DFT results

Within HSE06 on r2SCAN geometries, an In atom (bonded to 6 O; to 5 O without the defect; 3.85 Å from the defect) at an O vacancy with one H 2.9 Å away (charge -1; as H on metal; the missing O was bonded to 2 Ga and 1 Zn; the metals nearest to the vacant site are In at 2.1 Å, In at 2.1 Å, Zn at 2.2 Å, Zn at 3.3 Å and Ga at 3.4 Å) in amorphous In-Ga-Zn oxide (In:Ga:Zn = 2:1:2) (remark: such values missed their lab check, which had only other elements; a learned potential made the glass; it may ionize in a larger cell; metals trap two of the electrons, and in HSE06 such forms are almost never as stable as charge +1; includes a lasting rearrangement of the glass) is found to have a quadrupole coupling C_Q of ¹¹⁵In of -118 MHz. Within r2SCAN on HSE06 geometries, the Mg_Al-C_O complex in alpha-Al2O3 (0 charge state, S = 1/2, symmetry close to C1) is found to have a net spin on all the Al atoms of 0.06 electrons, a net spin on all the C atoms of 0.70 electrons, a net spin on all the Mg atoms of 0.03 electrons and a net spin on all the O atoms of 0.21 electrons. the reaction WO(C2H5)Cl3* → WO(C2H4)Cl3* + H* on W(110) was studied in harmonic transition-state theory on optB88-vdW//rev-vdW-DF2 (remark: the same calculation in rev-vdW-DF2 missed its lab check on barriers), where its log10 of the backward rate constant in s⁻¹ (300 °C, per site at unit coverages) equals -0.2. Within r²SCAN, the v_As-Sn_Ga complex in ZB GaAs (charge 0, atom: Ga with 3 As at 2.48 to 2.70 Å and 1 Ga at 2.78 Å, 2.0 Å from the defect) (remark: the vacancy's electrons may be shared out unevenly) is found to have a Bader charge of Ga (ground state) of 0.46 e and a change in the Bader charge of Ga (from the perfect crystal) of -0.21 e. the elementary step SiH2I2* → SiHI2* + H* on CoSi(100) (Co/Si termination, CO precoverage 3.4 nm⁻²) (periodic surface cell of 1.17 square nanometres) was studied in optB88-vdW//rev-vdW-DF2 (remark: the same calculation in rev-vdW-DF2 missed its lab check on clean surfaces' barriers), where its reverse activation barrier from the separately adsorbed products equals 0.22 eV and its energy of the transition state relative to the gas-phase reactant equals -2.07 eV. Within HSE06 + one-dimensional multiphonon theory, the v_Zn-N_O complex in wurtzite ZnO [P63mc, #186] (net magnetization 1 μB (q = 0), 2 μB (q = -1), metastable geometry for q = 0) (remark: one charge is never the lowest (negative U); may be a broken-symmetry spin state; the carrier's state changes on the way, so the curve is extrapolated; from an extrapolated curve; such values missed their lab check badly, and real capture can be far faster) is found to have a direct multiphonon capture cross-section at 300 K (electron capture at charge 0) of 3.2e-19 cm², a direct multiphonon capture cross-section at 150 K (electron capture at charge 0) of 5.1e-20 cm², a direct multiphonon capture cross-section at 450 K (electron capture at charge 0) of 1.2e-18 cm², a direct multiphonon capture coefficient at 300 K (electron capture at charge 0) of 7.5e-12 cm³/s and an activation energy of the capture cross-section near 300 K (electron capture at charge 0) of 0.08 eV. aqueous-phase rupture of the Si–O linkage by HF in aluminum silicate modeled as the cluster SiF3-OAl(OH)2(H2O) (with 3 extra explicit water molecules and 1 M etchant, via an associative route) was studied in ωB97M-V/C-PCM//B3LYP-D4 (remark: this method missed its lab check; the metal has fewer neighbors than in many solids, so may react far more easily than its film; the metal may hold too few waters; forms with a further bridge, which can be much lower, were left out), where its Gibbs energy barrier at 25 °C (largest rise from the reactants or any minimum reached first) equals 40.7 kJ/mol and its log10 of the Eyring rate per bond in s⁻¹ (25 °C, 1 mol/L of etchant) equals 5.7. An O atom (neighbours Ga at 1.88 Å (which has 4 O), Ga at 1.98 Å (5 O), In at 2.20 Å (5 O), In at 2.61 Å (5 O); 2.25 Å from the defect) at an O vacancy (charge 0; the missing O was bonded to 3 In and 1 Ga; nearest metals In at 1.7 Å, In at 2.0 Å, In at 2.4 Å, Ga at 2.4 Å and Ga at 3.4 Å) in amorphous In-Ga-O with In:Ga = 1:1 (1 eV broadening, energies calibrated against the measured ZnO peak) was studied in LAK with a full core hole on r2SCAN geometries (remark: not checked against measurements; a learned potential made the glass), where its peak cross-section of the O K-edge absorption (1st of 3 peaks) equals 0.84 Mb, its peak cross-section of the O K-edge absorption (2nd of 3 peaks) equals 0.97 Mb and its peak cross-section of the O K-edge absorption (3rd of 3 peaks) equals 0.33 Mb.